Compound & Symmetry & Case & Method & Remark & Density of states N(E) averaged over approximately EF ± 0.4 eV [states/eV per atom] & Spin polarization near EF [%] & Total spin magnetic moment of the cell [μ_B] \\
\hline
WTiS₂Te₂ & P6̄m2, #187 & neutral V_W, 24-atom supercell & PBE+D3(BJ) & doubtful & 0.855 & 1.44 & 0.349 \\